Crystal, Symmetry, Method, Result
Ti5NiN, C2/m, r2SCAN meta-GGA, formation energy per atom -0.70 eV per atom
orthorhombic MgGeO₄H₂, #43, HSE06+D3, magnetic moment per atom 0.00 μB per atom